First-principles data

[transition-state theory on rev-vdW-DF2//r2SCAN+rVV10] clean (110) facet of W, reaction TaCl5 → TaCl4* + Cl* at a full inhibitor layer of butanethiol (bound by BuSH → C4H9* + S* + ½ H2; 2.7 per nm²), 1.48 nm² supercell, gas pressure 10 Pa (remark: not checked against measurements; from a constrained structure, not a true saddle; the inhibitors move aside, over an unknown barrier; the top may be a constrained point on the way into the layer; with estimated vibrations): log10 of the rate constant from the adsorbed state in s⁻¹ at 400 °C = 8.7